Calculated properties

formula  space group  observed  functional  polycrystalline longitudinal elastic wave velocity v$_{l}$ [km s⁻¹]  speed of sound (shear waves, polycrystal) [km s⁻¹]  Debye characteristic temperature from elastic data [K]
Ti$_{3}$Ir  Immm, No. 71  Ti3Ir (A15, Pm-3n): Debye temperature 238 K  DFT (PBEsol)  5.552  2.990  401.4